Calculated properties

## Au impurity at the Σ9 (114)[1-10] symmetric tilt grain boundary in body-centered cubic Mo, substituting on the most open Mo site, one solute atom per 0.84 nm²
r²SCAN results
remark: this method missed its lab check
E_seg vs. substitutional solute in bulk Mo (E_seg < 0: segregation favored): -1.33 eV